| compound | system | method | remark | result |
|---|---|---|---|---|
| As dangling bond backed by one each of Al, Ga and In, with an Br atom added, near the interface of Al₂O₃ on As-terminated In₀.₅Ga₀.₅As(001) | 0.8 Å inside In₀.₅Ga₀.₅As from interface 2, where its bottom As-terminated (001) surface meets Al₂O₃ | TASK | one site in one model; one charge is only metastable; a lower structure may be missing; the passivant also bonds to other atoms; the passivant doesn't stay bonded at the defect; the defect moves or rebonds away from this site; a nearby site is lower; a lower state of another sort isn't counted; the same calculation in HSE06 missed its lab check | defect transition level (0/-1) above EV of In₀.₅Ga₀.₅As -0.94 eV |
| near-interface V_In in a pseudomorphic In₀.₅Ga₀.₅As/InP(001) heterostructure | 8.1 Å into the In₀.₅Ga₀.₅As from interface 1, site bonded to 4 As | HISS | one site in one model; a metastable level in HSE06; the same calculation in HSE06 missed its lab check | defect transition level (-1/-2) above EV of In₀.₅Ga₀.₅As 0.54 eV |